DFT results

According to PBEsol+U, rhombohedral MgVO2 [No. 166] has a clamped-ion dielectric permittivity ε(∞) of 4.67, a lattice contribution to the static dielectric constant of 5.32, a real part of the refractive index of 2.16, a birefringence of 0.183, a below-bandgap Fresnel reflectance of 0.135 and an electronic polarisability of 5.05 Å³ per formula unit.